formula  symmetry  system  theory  remark  result
kyanite (Al2SiO5)  -  ε_[001] = +1.5%, uniaxial  r²SCAN  -  hole effective mass (harmonic mean over directions) 2.384 m_e; E(ε) − E(0) 1.903 meV atom⁻¹; longitudinal stress in uniaxial tension (+) or compression (−) 4.742 GPa
ordered ZnS0.6Se0.4  R3m  at p = 1 GPa  r2SCAN+D3(BJ)-ATM  -  hole effective mass (harmonic mean over directions) 0.390 m_e
Ga2Al4As3Sb3  Cm  +1.5% (100) biaxial strain, out-of-plane dimension fixed  PBE+D3(BJ)  -  hole effective mass (harmonic mean over directions) 0.120 m_e
Ba3Si6N2O12  P-3  -2% uniaxial strain along [1-100]  GGA-PBEsol  doubtful  hole effective mass (harmonic mean over directions) 1.845 m_e
Al3As2Sb  P3m1  +1.5% (10-10) biaxial strain, out-of-plane dimension fixed  r²SCAN  -  hole effective mass (harmonic mean over directions) 0.250 m_e; E(ε) − E(0) 5.627 meV atom⁻¹; avg. in-plane stress (+ = tension) 2.328 GPa
YNbO4  P21  -  GGA-PBE  -  hole effective mass (harmonic mean over directions) 1.973 m_e
Ti2N2O  Cmc21  -  GGA-PBEsol  doubtful  hole effective mass (harmonic mean over directions) 1.776 m_e
CdZnC4N4S4  I-4  [001] axis strained by +2.4%, remaining dimensions unchanged  GGA-PBE  -  hole effective mass (harmonic mean over directions) 5.744 m_e
ordered GaSe0.75S0.25  P3m1  -  rev-vdW-DF2  -  hole effective mass (harmonic mean over directions) 0.246 m_e
TaNbO5  Pm  (001) in-plane biaxial strain of +2%  r²SCAN  doubtful  hole effective mass (harmonic mean over directions) 2.217 m_e
ZnCdSeTe  Pmm2  -  PBE+D3(BJ)  -  hole effective mass (harmonic mean over directions) 0.171 m_e
ScInAlN3  P3m1  -  GGA-PBE  -  hole effective mass (harmonic mean over directions) 0.716 m_e
B1 KI  -  -  GGA-PBEsol  -  hole effective mass (harmonic mean over directions) 0.978 m_e
La2ScAlO6  P4/mmm  on the lattice of La2LuAlO6  GGA-PBEsol  doubtful  hole effective mass (harmonic mean over directions) 0.771 m_e
W3MoS4Se4  P3m1  -  GFN1-xTB (tight binding)  doubtful  hole effective mass (harmonic mean over directions) 0.801 m_e
Mg3CdZn2O6  P3m1  at p = 2.5 GPa  GGA-PBEsol  -  hole effective mass (harmonic mean over directions) 1.145 m_e
cubic perovskite CaHfO3  Pm-3m  -  GGA-PBE  doubtful  hole effective mass (harmonic mean over directions) 1.283 m_e
CdZnSSe  P3m1  (0001) in-plane biaxial strain of +0.75%  PBEsol+D3(BJ)  -  hole effective mass (harmonic mean over directions) 0.289 m_e
In2Ga5AlN8  Cm  +3% biaxial strain in the (100) plane  GGA-PBE  -  hole effective mass (harmonic mean over directions) 0.299 m_e; E(ε) − E(0) 21.78 meV atom⁻¹; avg. in-plane stress (+ = tension) 8.650 GPa
SnGeSi2O8  Cmmm  -0.8% biaxial strain in the (001) plane  GGA-PBE  -  hole effective mass (harmonic mean over directions) 1.365 m_e; E(ε) − E(0) 1.637 meV atom⁻¹; avg. in-plane stress (+ = tension) -3.203 GPa
TiSi2O6  C222  -  r²SCAN  -  hole effective mass (harmonic mean over directions) 2.130 m_e
Zn3SeTe2  I-4m2  ε_[001] = +1.2%, uniaxial  LDA  -  hole effective mass (harmonic mean over directions) 0.166 m_e
ZrSiC2  P3m1  (0001) in-plane biaxial strain of +1.6%  r2SCAN+D3(BJ)-ATM  -  hole effective mass (harmonic mean over directions) 1.458 m_e
Sc3GaN4  R-3m  +0.75% uniaxial strain along [11-20]  GGA-PBEsol  doubtful: the gap is so narrow that the bands may be inverted  hole effective mass (harmonic mean over directions) 0.512 m_e
Hf3N2O3  Cmcm  -  r²SCAN  -  hole effective mass (harmonic mean over directions) 0.947 m_e
In3GaO6  R32  +0.75% biaxial strain in the (10-10) plane  GGA-PBEsol  doubtful  hole effective mass (harmonic mean over directions) 1.600 m_e
Al4Sb3As  P-43m  -  GGA-PBE  -  hole effective mass (harmonic mean over directions) 0.165 m_e; G_Hill 30.88 GPa; VRH Young's modulus 77.56 GPa; elastic stiffness coefficient c11 82.07 GPa; elastic stiffness coefficient c12 38.43 GPa
K2PbWF12  Cmmm  -  LDA  doubtful  hole effective mass (harmonic mean over directions) 4.201 m_e
ordered SnS1.5Se0.5  Imm2  [100] axis strained by +2.4%, remaining dimensions unchanged  vdW-DF  doubtful  hole effective mass (harmonic mean over directions) 0.922 m_e
ordered Hf0.5Ti0.5O2  I-4m2  -  rSCAN  -  hole effective mass (harmonic mean over directions) 2.671 m_e
Ge8SSe4Te3  Pm  -  SCAN  -  hole effective mass (harmonic mean over directions) 0.439 m_e
Pb2MgSe2Te  P-3m1  ε_[0001] = +1.6%, uniaxial  GGA-PBEsol  doubtful: the gap is so narrow that the bands may be inverted  hole effective mass (harmonic mean over directions) 0.227 m_e